{"formula": "MgHfYAg", "sg": "P4mm", "xc": "PET-MAD-S 1.6 (machine-learned potential)", "incompressibility [GPa]": 56}
{"formula": "C3 Si1 Ta1 V1", "sg": "P3m1", "xc": "DFT (r2SCAN)", "V/N [Å^3/atom]": 12.0}
{"formula": "Ag3 La1 Y1 Zn1", "sg": "Cm", "case": "(100)-plane biaxial strain: +2%, cell clamped out of plane", "xc": "DFT (r2SCAN)", "electronic density of states near the Fermi level (within about 0.2 eV) [states/eV per atom]": 0.706, "strain energy Es [meV per atom]": 7.728, "average in-plane stress (σxx + σyy)/2 (tensile > 0) [GPa]": 2.646}
{"formula": "Ge14 Pb1 Si1", "sg": "P3m1", "case": "pressurized to 3 GPa", "xc": "OFR2", "electronic density of states near the Fermi level (within about 0.4 eV) [states/eV per atom]": 0.110}
{"formula": "KAuS2", "sg": "Cmcm", "xc": "DD-r²SCANH", "calculated energy band gap [eV]": 2.52}
{"formula": "C1 Ta1", "sg": "P6_3/mmc", "xc": "DFT (r2SCAN)", "incompressibility [GPa]": 268, "observed": "C1 Ta1 (rock salt, Fm-3m): bulk modulus = 283 GPa (single crystal, from measured single-crystal elastic constants)"}
{"formula": "C8H20AsLiO4", "sg": "C2/c", "case": "pressurized to 3 GPa", "xc": "mTASK", "magnetic moment [μ_B/atom]": 0.06}
{"formula": "As3 Be2 Ge1 P1 Sn1", "sg": "P1", "xc": "DFT (r2SCAN)", "me* [m₀]": 0.33}
{"formula": "As4 Ga2 Mg1 Si1", "sg": "C2", "xc": "PET-OMAD-S (machine-learned potential)", "energy relative to the I-42m ordering [meV per atom]": 21.51}
{"formula": "Sn3Pb2Si3", "sg": "P3m1", "case": "at 2 GPa", "xc": "MS-B86bl", "V/N [Å^3/atom]": 29.6}
{"formula": "Al3 As7 Ga3 In1", "sg": "R3m", "xc": "r²SCAN+D4", "me* [m₀]": 0.08}
{"formula": "C1 N3 Nb3 Ti1", "sg": "R3m", "case": "(10-10)-plane biaxial strain: -4.5%, cell clamped out of plane", "xc": "DFT-PBEsol", "electronic density of states near the Fermi level (within about 0.2 eV) [states/eV per atom]": 0.367, "strain energy Es [meV per atom]": 110.1, "average in-plane stress (σxx + σyy)/2 (tensile > 0) [GPa]": -42.07}